DFT results

| Compound | Case | Functional | Remark | Gibbs energy barrier at 25 °C (largest rise from the reactants or any minimum reached first) [kJ/mol] | Log10 of the Eyring rate per bond in s⁻¹ (25 °C, 1 mol/L of etchant) |
|---|---|---|---|---|---|
| the aqueous oxidation of the Ge-Si bond of GeH(SiH3)F-SiH3 (a cluster model of SiGe) by peracetic acid | 3 further explicit waters, etchant at 1 mol/L, multistep oxidation | LC-ωPBE-D3(BJ)/SMD//B3LYP-D4 | this method missed its lab check; ωB97M-V's barriers for Ge and SiGe are far above those from measured etch rates | 108.3 | -6.2 |